Simulation summary

Formula & Symmetry & Theory & Cell volume per atom [A^3/atom] \\
\hline
SiSe (silicon monoselenide) & Cmc2$_1$ & DFT-LDA & 22.8 \\
L10 PdAu & P4/mmm & DFT (PBEsol) & 15.7 \\